hexagonal As2 Er2 Ni1 Rh1 (P-6m2)
functional: r²SCAN+rVV10
mean atomic volume: 18.1 Å³/atom

cubic Ni1 Sn2 (Fm-3m)
functional: DFT (r2SCAN)
mean atomic volume: 20.1 Å³/atom

orthorhombic ordered Mg0.5Hg0.5Te (Pmc2_1)
functional: r²SCAN+rVV10
ionisation energy of a hydrogen-like donor: 11.2 meV
a_B* of a hydrogen-like donor: 52.0 angstrom
static dielectric constant for point-charge screening: 12.4

tetragonal In2 Se4 Te1 (I4/m), (110)-oriented surface
functional: r²SCAN+rVV10
E_surf: 0.36 J/m^2

orthorhombic Co2 Ge3 Ni1 (Pnma), (011)-oriented surface
functional: RPBE
remark: on (011), next to Co
dissociation barrier of adsorbed H2 (RPBE): 0.08 eV
RPBE energy of H2 fragments coadsorbed on neighboring sites: -0.07 eV

tetragonal Br2 La2 Nb2 O7 (P4_2/m)
functional: DFT (r2SCAN)
net spin moment: 0.00 μ_B/atom

monoclinic Li2 O6 Pb1 Te1 (C2)
functional: r²SCAN+rVV10
density ρ: 6.15 g/cm³
energy of cohesion: 4.08 eV atom⁻¹

Ag3Sb (Pmmn)
functional: DFT (r2SCAN)
net spin moment: 0.00 μ_B/atom